Calculated properties

| Compound | Space group | System | Functional | Remark | Surface energy [J/m2] | observed |
|---|---|---|---|---|---|---|
| Nb2VN3 | No. 31 | (100) surface, film 4.4 angstroms in thickness | PET-MAD-S 1.6 (machine-learned potential) | - | 3.20 | - |
| MoCo2B4 | No. 71 | (001) surface, film 12.4 angstroms in thickness | PET-MAD-S 1.6 (machine-learned potential) | - | 2.44 | - |
| rock-salt MnO | Fm-3m | (001) surface, 8.9 Å film | MACE-MPA-0 (machine-learned potential) | not the ground state | 0.62 | - |
| Na2AgSn | No. 194 | (10-10) surface, film 8.4 angstroms in thickness | PBE | - | 0.53 | - |
| Y2Sc2InN5 | No. 139 | (110) surface, film 7.1 angstroms in thickness | LDA | doubtful: it includes the strain energy of another functional's geometry | 1.23 | - |
| FeB-type hafnium monosilicide | - | (100) surface, film 10.3 angstroms in thickness | PBEsol | - | 2.69 | - |
| ordered RuGe0.5Si0.5 | No. 4 | (001) surface, film 4.8 angstroms in thickness | PBEsol | doubtful: it includes the strain energy of another functional's geometry | 2.26 | - |
| titanium monosilicide (TiSi) | No. 65 | (010) surface, film 12.4 angstroms in thickness | LDA | doubtful: it includes the strain energy of another functional's geometry | 1.51 | - |
| GeSiCSn | No. 160 | (11-20) surface, film 11.2 angstroms in thickness | SevenNet-l3i5 (machine-learned potential) | - | 0.87 | - |
| WGeSi | No. 63 | (010) surface, film 4.0 angstroms in thickness | PBE | - | 1.52 | - |
| V3B2 | P4/mbm | (100) surface, 5.7 Å film | LDA | doubtful: it includes the strain energy of another functional's geometry | 4.46 | - |
| L10 MgIn | - | (110) surface, film 11.6 angstroms in thickness | PW91 | doubtful: it includes the strain energy of another functional's geometry | 0.52 | - |
| ScCuTe2 | P3m1 | (11-20) surface, 4.2 Å film | MACE-MPA-0 (machine-learned potential) | - | 0.26 | - |
| HfNF | No. 31 | (100) surface, film 5.0 angstroms in thickness | PBEsol | doubtful: it includes the strain energy of another functional's geometry | 1.96 | - |
| BeSnAs2 | No. 160 | (11-20) surface, film 3.9 angstroms in thickness | LDA | - | 0.68 | - |
| scandium monogermanide (ScGe) | No. 63 | (110) surface, film 11.1 angstroms in thickness | PET-OMat-S (machine-learned potential) | - | 1.49 | - |
| SiO2 | I-4 | (110) surface, 12.5 Å film | PBE | - | 1.57 | SiO2 (phase not stated): mean surface energy 0.307 J/m² (silica) |
| TaW2 | No. 69 | (100) surface, film 4.8 angstroms in thickness | PBE | doubtful: it includes the strain energy of another functional's geometry | 3.74 | - |
| CaCdZn | Ima2 | (010) surface, 16.0 Å film | RPBE+D3 | doubtful: it includes the strain energy of another functional's geometry | 0.96 | - |
| Ta5As4 | No. 87 | (110) surface, film 20.8 angstroms in thickness | r2SCAN | doubtful: it includes the strain energy of another functional's geometry | 1.06 | - |
| Ta3Ge2Si4 | No. 5 | (001) surface, film 20.0 angstroms in thickness | PBE | - | 1.98 | - |
| Ta2W2Mo | No. 8 | (010) surface, film 4.5 angstroms in thickness | r2SCAN | - | 3.06 | - |
| NiCu2 | No. 225 | (111) surface, film 6.3 angstroms in thickness | MEAM (force field) | - | 1.01 | - |
| LaMn2Si2 | I4/mmm | (101) surface, 7.5 Å film | SevenNet-0 (machine-learned potential) | - | 1.26 | - |